First-principles data

With GGA-PBEsol, we obtain for tetragonal Ti2Si (space group No. 140) (partner: Cu(111), face: (1 1 0)) a W_ad on Cu(111) (PBEsol) of 3.66 J/m² and a W_ad/W_coh with Cu(111) (PBEsol) of 1.11.